| Compound | Symmetry | Theory | Largest atomic moment [μB] | Magnetisation [T] | Size of the spin polarisation at Fermi level [%] |
|---|---|---|---|---|---|
| Ba4CaGe | P4/nmm | DFT-r2SCAN | 0.10 | 0.00 | 0.00 |